Calculated properties

- Cr5Ge3C (P63/mcm), -3.6% uniaxial strain along [0001]: MVS density of states within about 0.4 eV of the Fermi level 0.730 states/eV per atom, spin polarisation near the Fermi level 40.57 %, largest spin moment on one atom 2.265 μB
- Ti2CoIrGe2 (Pmc21): r2SCAN+rVV10 density of states within about 0.4 eV of the Fermi level 0.693 states/eV per atom